First-principles data

crystal & space group & case & method & remark & E$_{surf}$ [J/m²] \\
\hline
CdHg$_2$Zn$_2$Te$_5$(100) & No. 119 & t$_{film}$ = 8.9 Å & r²SCAN & - & 0.2 \\
MnFe$_2$Pt(100) & No. 139 & t$_{film}$ = 3.6 Å & r²SCAN & not the ground state; doubtful: it includes the strain energy of another functional's geometry & 1.9 \\
Cr2Al3 & P4132 & (001) surface, 12.9 Å film & PET-OMat-S (machine-learned potential) & - & 1.7 \\
Cu2SiTe3 & Fdd2 & (010) surface, 6.2 Å film & r²SCAN & doubtful: it includes the strain energy of another functional's geometry & 0.3 \\
Ru$_2$Co$_2$CuAl$_5$(110) & No. 123 & t$_{film}$ = 8.4 Å & r2SCAN+rVV10 & doubtful: it includes the strain energy of another functional's geometry & 2.4 \\
rutile lead dioxide(100) & - & t$_{film}$ = 7.5 Å & N12 & - & 0.7 \\
Ag$_2$GeSTe$_2$(010) & No. 36 & t$_{film}$ = 10.9 Å & PET-OMAD-S (machine-learned potential) & - & 0.2 \\
MgPdAu$_6$(100) & No. 139 & t$_{film}$ = 8.0 Å & PET-OMAD-S (machine-learned potential) & - & 1.3 \\
MoNiCu(11-20) & No. 187 & t$_{film}$ = 4.1 Å & r²SCAN & - & 2.4 \\
La$_2$RhAl$_4$Ge$_2$(100) & No. 139 & t$_{film}$ = 6.4 Å & r²SCAN & - & 1.2 \\
Mo$_2$IrNiGe$_2$(001) & No. 115 & t$_{film}$ = 12.6 Å & HSE06 & doubtful: it includes the strain energy of another functional's geometry & 1.4 \\
Ba$_5$Sr$_2$(11-20) & No. 166 & t$_{film}$ = 10.2 Å & r²SCAN & - & 0.3 \\